crystal & system & theory & remark & work function Φ of the uncoated substrate [eV] \\
\hline
unmodified cobalt (0001) & ordered monolayer of the sulfonic acid C18H38O3S (R-SO3H → RSO3* + ½ H2, R = octadecyl), areal density 4.76 nm⁻², 1-molecule supercell & optB88-vdW on rev-vdW-DF2 geometries & not checked against measurements; noisy by about 0.05 eV & 5.24 \\
unmodified copper (111) & ordered monolayer of the alkyne C8H6 (R-C≡CH → RCC* + ½ H2, R = phenyl), areal density 5.21 nm⁻², 2-molecule supercell & optB88-vdW on rev-vdW-DF2 geometries & not checked against measurements; noisy by about 0.05 eV & 5.08 \\
bare Ta(110) & ordered monolayer of the phosphonic acid C12H27O3P (R-PO(OH)2 → RPO3* + H2, R = dodecyl), 3.72 molecules per nm², 2 per cell & optB88-vdW on rev-vdW-DF2 geometries & not checked against measurements; noisy by about 0.05 eV & 4.99 \\
unmodified tungsten (110) & ordered monolayer of the carboxylic acid C9H18O2 (R-COOH → RCOO* + ½ H2, R = octyl), areal density 4.04 nm⁻², 2-molecule supercell & BEEF-vdW on rev-vdW-DF2 geometries & not checked against measurements & 5.05 \\
unmodified gold (111) & ordered monolayer of the alkyne C10H18 (R-C≡CH → RCC* + ½ H2, R = octyl), areal density 5.49 nm⁻², 2-molecule supercell & optB88-vdW on rev-vdW-DF2 geometries & not checked against measurements; noisy by about 0.05 eV; without the herringbone reconstruction & 5.49 \\
unmodified molybdenum (110) & ordered monolayer of the carboxylic acid C5H10O2 (R-COOH → RCOO* + ½ H2, R = butyl), areal density 3.58 nm⁻², 1-molecule supercell & BEEF-vdW on rev-vdW-DF2 geometries & not checked against measurements & 4.79 \\
unfunctionalized TiN(100) & ordered monolayer of the amine C8H19N (R-NH2 → RNH2*, R = octyl), areal density 3.2 nm⁻², 2-molecule supercell & optB88-vdW on rev-vdW-DF2 geometries & not checked against measurements; noisy by about 0.05 eV & 3.19 \\
unmodified ruthenium (0001) & ordered monolayer of the thiol C4H10S (R-SH → RS* + ½ H2, R = butyl), areal density 4.54 nm⁻², 2-molecule supercell & optB88-vdW on rev-vdW-DF2 geometries & not checked against measurements; noisy by about 0.05 eV & 5.32 \\